DFT results

Q: What does r²SCAN + spin-orbit coupling + Boltzmann transport with a constant mean free path give for YCo2Si2 (I4/mmm, No. 139) (cell and coordinates from the r²SCAN meta-GGA) (remark: the same calculation in r2SCAN missed its lab check)?
A: The 1/(e·abs(mean R_H)) at 295 K is 5.33 ×10²² cm⁻³ and the Hall-effect mobility at 295 K per nm of carrier mean free path is 0.784 cm² V⁻¹ s⁻¹.

Task: estimate the r²SCAN+rVV10 result for MoO2Cl2 adsorbed on a full inhibitor layer of acetylacetone (enol) (bound by Hacac + OH* → C5H7O2* + H2O; 3.6 per nm²), less one molecule per cell, on amorphous Al2O3 surface bearing 7.2 OH groups per nm² (surface cell area 1.11 nm²) (remark: not checked against measurements; it binds more strongly between the inhibitors; one patch of a glass that a learned potential made; the slab has a lower form).
Answer: molecular E_ads, negative for exothermic adsorption -0.39 eV

Q: What does r²SCAN+rVV10 give for Y-doped tetragonal (P42/nmc) HfO2 with Y on 6.25% of cation sites and compensating vacancies on 1.56% of O sites (+1% biaxial strain relative to the polar phase's (111) plane, lowest-energy orientation for this phase, one Hf30Y2O63 SQS cell) (remark: the tetragonal cell is distorted, and is tetragonal only on average)?
A: The mean BEC of Y is 3.95 e, the mean BEC of Hf is 5.19 e and the mean BEC of O is -2.60 e.

Q: What does PBEsol give for a 6-atom Pt cluster on Ru(0001), with a quarter layer of O in hcp hollows (2×2) (unreacted with the surface) (remark: the same calculation in r2SCAN+rVV10 missed its lab check; a larger cell may hold a lower, longer shape; rests on an intact structure that is metastable against reacting with the surface)?
A: The energy of the heaped or upright form less the flat-lying form is 0.61 eV.

Q: What does r²SCAN+rVV10 on r²SCAN geometries give for an extra Cu atom in amorphous HfAl2O5 (mean over cells' lowest sites) (remark: not checked against measurements; a learned potential made the glass)?
A: The transition level ε(2+/+) measured from the VBM is 1.46 eV.

Task: estimate the r²SCAN+rVV10 result for wz-Al0.75Sc0.25N with a cation-site Ga concentration of 8.33% ((0001) film, -2% biaxial strain, Al32Sc12Ga4N48 SQS cell, homogeneous polarization switching via the h-BN-like structure).
Answer: half the switched polarization along c 129.6 μC cm⁻², mean anion displacement relative to the cations 1.221 Å and effective anion charge averaged over the switching path -2.93 e

Q: What does r²SCAN give for a Ga atom (with a share of the trapped electrons; neighbours O at 1.84, 1.95 and 1.95 Å; nearest metal Ga at 2.41 Å; 2.42 Å from the defect) at interstitial H (charge -1; as a hydroxyl; nearest metals Ga at 2.3 Å, Ga at 2.4 Å, Ga at 2.4 Å, Ga at 2.9 Å and Ga at 3.0 Å) in amorphous gallium-zinc oxide (5:1 Ga:Zn) (remark: a learned potential made the glass; metals trap two of the electrons, and in HSE06 such forms are almost never as stable as charge +1)?
A: The increase in s-electron count within the atomic sphere relative to the same atom without the defect is 0.07.

Task: estimate the r²SCAN with HSE06 band edges result for Rh_Zn in ZnInGaO4 (R3m, No. 160).
Answer: ZPL (e⁻ capture at q = +2) 1.62 eV, relaxation energy for electron capture in charge state +2 0.92 eV, average vibrational quantum for electron capture by a centre of charge +2 68 meV, Huang–Rhys factor (lower bound) for electron capture in the +2 charge state 13.5, configuration-coordinate crossing-point barrier for electron capture by the +2 charge state 0.14 eV and spectral width of the emission at T = 300 K (e⁻ capture, initial q = +2) 0.63 eV

Q: What does LAK on r²SCAN geometries give for an O atom (bonded to 3 Ga at 1.81 to 1.94 Å) (the lower in coupling of 2 such) in amorphous Ga2O3 (a-Ga2O3) (defect-free quenched configuration #1) (remark: such values missed their lab check; a learned potential made the glass)?
A: The NQCC C_Q for ¹⁷O is 4.21 MHz.

Q: What does CCSD(T)//PBE0-D3(BJ) give for the gas-phase reaction Si(nPr)(OMe)3 + H2O → Si(nPr)(OH)(OMe)2 + MeOH (remark: not checked against measurements)?
A: The ΔH_rxn at 298 K is 3.0 kJ mol⁻¹.

Task: estimate the PBE0-D3(BJ)//ωB97X-D3(BJ) result for the gas-phase dissociative electron attachment e⁻ + InH(NMe2) → InH + NMe2⁻ (remark: not checked against measurements).
Answer: thermochemical threshold at 0 K 0.65 eV

Task: estimate the r²SCAN-D4//ωB97X-D3(BJ) result for the gas-phase dissociation HfCp2(OH)2 → HfCp(OH)2 + Cp (remark: not checked against measurements).
Answer: BDE(0 K) 3.51 eV

Task: estimate the harmonic transition-state theory on r²SCAN+rVV10//rev-vdW-DF2 result for the reaction IrCl(CO)3* + AlI3* → Ir(CO)3* + AlClI3* on the Al/Ir-terminated IrAl(110) surface (remark: the same calculation in rev-vdW-DF2 missed its lab check on barriers; a bond is so stretched that an adsorbate may be little more than its pieces; the barrier may be far too high, as the path may not begin at the reactant's lowest pose; only an estimate, as no saddle converged).
Answer: log10 of the reverse reaction rate per site in s⁻¹ at unit coverages and 300 °C -2.9

Q: What does r²SCAN give for the (101) symmetric tilt grain boundary about the [010] axis in θ-CuAl2, with Ti replacing Al (1.08 solutes per nm² of boundary) (remark: a lower structure of the clean boundary exists)?
A: The d_min(Ti-Cu) is 2.72 Å, the d_min(Ti-Al) is 2.78 Å and the Δδ_n (normal expansion, relative to clean GB) is 0.01 Å.

Q: What does optB88-vdW//rev-vdW-DF2 give for the reaction Ni(tmeda)* → Ni(CH3N(CH2)CH2CH2N(CH3)CH3)* + H* on Ni/Si-terminated NiSi(111) (tmeda: tetramethylethylenediamine) (remark: this method puts whole depositions too far uphill)?
A: The reaction energy relative to isolated adsorbed species, without coadsorbate interactions is -0.36 eV.

Task: estimate the HISS result for an O vacancy near the interface of amorphous SiO2 on monolayer MoS2 (2.5 Å into the amorphous SiO2 from interface 1, total charge 0, reaction: Si-Si + H2O → Si-OH + H-Si) (remark: one path at one site in one model; the reactants have a lower arrangement; not checked against measurements).
Answer: energy of the initial state with respect to the neutral site plus free H2O -0.28 eV

Task: estimate the harmonic transition-state theory on optB88-vdW//rev-vdW-DF2 result for the reaction BH3* → BH2* + H* on Mo(110) precovered with 23.2 B per nm² (1.12 nm² cell) (remark: the same calculation in rev-vdW-DF2 missed its lab check on clean surfaces' barriers; an adsorbed state may be short-lived).
Answer: log10 of the reverse reaction rate per site in s⁻¹ at unit coverages and 300 °C 8.8

Task: estimate the rev-vdW-DF2 result for the reaction CH3NH* → CH3* + NH* on Al/Co-terminated CoAl(110) (remark: this method missed its lab check).
Answer: E_TS − E_IS, with the adsorbed reactant as initial state 1.27 eV

Task: estimate the HSE06 result for a substitutional Tc impurity at the Ga site in GaN (ground-state configuration in each charge state) (remark: not checked against measurements).
Answer: transition level ε(2+/+) measured from the VBM 1.49 eV, pressure dependence of the (+2/+1) level above E_V, d(E_T − E_V)/dP -8 meV/GPa and ∂(E_CBM − ε(+2/+1))/∂P 46 meV/GPa

Task: estimate the rev-vdW-DF2 result for a single Al_Rh defect on a site 2.2 Å under the stepped (211) surface of Rh (remark: this method missed its lab check on pure metals).
Answer: reaction energy ΔE for host + Al(s) → Al-substituted host + Rh(s) -2.12 eV and segregation energy relative to the equivalent site 4.5 Å below the surface (negative if this site is favored) -0.47 eV

Task: estimate the scalar-relativistic LDA result for an isolated neutral Sc–As atom pair (most stable electronic state found, E = 0 for the dissociated atoms) (remark: not checked against measurements).
Answer: interatomic potential at 0.25 Å 7572.0 eV, interatomic potential at 0.3 Å 4913.3 eV, interatomic potential at 0.35 Å 3375.1 eV, interatomic potential at 0.4 Å 2417.2 eV, interatomic potential at 0.45 Å 1713.6 eV and interatomic potential at 0.5 Å 1222.1 eV

Q: What does RPA@PBEsol//r²SCAN+rVV10 give for aniline adsorbed on bare α-quartz SiO2(0001), closed by siloxane bridges (non-dissociative adsorption, θ = 0.70 nm⁻²) (remark: not checked against measurements)?
A: The adsorption energy, negative when adsorption is favourable is -0.37 eV.

Task: estimate the HSE06 result for P21/c Hf0.5Zr0.5O2 with 6.25% of the cations replaced by Mn, charge-balanced by O vacancies at 3.12% site concentration (zero external stress, random alloy modelled by one Hf15Zr15Mn2O62 SQS) (remark: not checked against measurements).
Answer: min(a_pc, b_pc, c_pc) 5.146 Å, b_pc (a_pc ≤ b_pc ≤ c_pc) 5.185 Å and longest pseudocubic axis 5.310 Å

Q: What does r²SCAN give for polar orthorhombic (Pca21) HfO2 with La on 6.25% of the cation sites, Sc on 6.25% of the cation sites and compensating vacancies on 3.12% of the O sites (stress-free, one quasi-random Hf28La2Sc2O62 cell)?
A: The one third of the trace of the static dielectric tensor at fixed strain is 22.7, the κ along the long axis a (static, fixed strain) is 20.5, the constant-strain static dielectric constant, b-axis component is 23.0 and the clamped static relative permittivity along the polar axis c is 24.5.

Task: estimate the transition-state theory on r²SCAN+rVV10 result for (cyclopentadienyl)tris(dimethylamido)hafnium adsorbed on a full inhibitor layer of ethanethiol (bound by EtSH → C2H5S* + ½ H2; 6.1 per nm²), less one molecule per cell, on clean W(110) (cell footprint 1.48 nm², gas pressure set to 10 Pa) (remark: not checked against measurements; with estimated vibrations).
Answer: log10 of the equilibrium fractional coverage of the molecular (non-dissociated) precursor state at 250 °C, ignoring its reactions -10.3

Task: estimate the HISS result for Rh_Hf in monoclinic HfO2 (P2_1/c, No. 14) (μ_tot(q = -1) = 0 μB, μ_tot(q = -2) = 1 μB).
Answer: offset ΔQ of the potential energy curve minima for charge states -1 and -2 2.63 amu^½ Å and maximum atomic displacement between charge states -1 and -2 0.32 Å

Task: estimate the r²SCAN+rVV10 result for HF adsorbed on NH2/NH3-terminated AlN(0001), 3 NH2 and 1 NH3 per 4 top Al atoms (non-dissociative adsorption, θ = 1.00 nm⁻²) (remark: the slab has an unscreened polarization field; at best metastable, as a reacted form is lower in r2SCAN+rVV10).
Answer: E_def,surf 0.34 eV, ΔE_def of the adsorbate 0.27 eV, interaction energy between the distorted adsorbate and distorted surface -1.09 eV, non-local van der Waals contribution to the adsorption energy -0.07 eV, ΔZPE of adsorption 0.06 eV and highest harmonic vibrational frequency of the adsorbate 2127 cm^-1

Q: What does ωB97M-V without VV10//ωB97X-D3(BJ) give for gaseous Al(O2CH)3 (name: tris(formato)aluminium)?
A: The μ is 0.00 D.

Task: estimate the rev-vdW-DF2 result for a parallel heterobilayer of HfSe2 on GaSe with AbbA BcA stacking (stacking sequence read from the bottom up, capital letters denote anions, lattice-matched by strain) (remark: not checked against measurements; sensitive to the choice of valence shells).
Answer: vertical distance between the nearest atomic planes of adjacent layers 3.125 Å

Q: What does r²SCAN+rVV10 + transition-state theory with a kT/h prefactor give for intact Zr–O bond near the amorphous ZrO2/amorphous SiO2 interface (2.1 Å into the amorphous ZrO2 from interface 1, total charge 0, reaction: Zr-O + H2 → Zr-H + H-O) (remark: one path at one site in one model; not checked against measurements)?
A: The log10 of the zero-point-energy-corrected forward reaction frequency in Hz (s⁻¹) at 125 °C is -16.5, the log10 of the zero-point-energy-corrected forward reaction frequency in Hz (s⁻¹) at 400 °C is -4.2, the log10 of the ZPE-corrected reverse rate constant in s⁻¹ at 125 °C is 10.3 and the log10 of the ZPE-corrected reverse rate constant in s⁻¹ at 400 °C is 11.6.

Q: What does ωB97X-D3(BJ) give for gaseous Al(N(CH3)2)(C2H5)2?
A: The dipole moment μ is 0.29 D.

Q: What does HSE06 on r²SCAN geometries give for an O atom (bonded to 1 In, 1 Ga and 1 Zn; 3.31 Å from the defect) at interstitial H (charge -1; as a hydroxyl; nearest metals Zn at 2.3 Å, Ga at 2.5 Å, Zn at 2.6 Å, In at 2.8 Å and Zn at 2.9 Å) in amorphous In-Ga-Zn oxide (In:Ga:Zn = 4:2:3) (remark: such values missed their lab check; a learned potential made the glass; it may ionize in a larger cell; metals trap two of the electrons, and in HSE06 such forms are almost never as stable as charge +1; includes a lasting rearrangement of the glass)?
A: The NQCC C_Q for ¹⁷O is 5.11 MHz.